Simulation summary

According to DD-r2SCAN, Ca on Ga's site next to Ca on Ga's site in wurtzite GaN [P63mc] (in its lowest form at each charge) (remark: the pair may not be bound; not checked against measurements) has a lowest principal value of the force dipole tensor at defect charge q = -2, Fermi level at the top of the valence band (positive when it dilates the crystal) of 25.6 eV, an elastic dipole P_mid (intermediate eigenvalue, positive for outward expansion of the crystal), charge -2, EF = VBM of 31.5 eV and a largest principal elastic dipole component, q = -2, Fermi level referenced to and set at the VBM (positive sign for lattice dilation) of 31.6 eV.
According to LAK on r2SCAN geometries, an H on metal at interstitial H (charge -1) in In-Ga-Zn oxide (amorphous, 1:4:1 metal atomic ratio) (remark: such values missed their lab check, which had only other elements; a learned potential made the glass; some sites include a lasting rearrangement of the glass; most sites probably have a lower form) has an average of abs(C_Q) for hydrogen-2 over the 8 sites where it is bound to 1 Ga and 1 Zn of 0.068 MHz and a ²H NQCC magnitude abs(C_Q), averaged over the 3 sites where it is bonded to 1 In of 0.054 MHz.